Within r2SCAN, a neutral Ga monovacancy (site 1 of 2) in AlGa₂B₂As₅ (space group R3m) (30-atom host supercell) is found to have an average displacement of first-nearest-neighbor atoms away from the defect site of -0.283 Å and a largest displacement of a host atom of 0.299 Å.